{"compound": "tetragonal ZnCrZr2", "space_group": "P4/mmm", "method": "r2SCAN with spin–orbit coupling", "magnetic anisotropy constant [MJ/m³]": 0.83, "magnetic anisotropy energy [meV per magnetic atom]": 0.38, "magnetic anisotropy field [T]": 7.5, "magnetic hardness parameter": 3.67, "bound on the energy product [kJ/m³]": 15}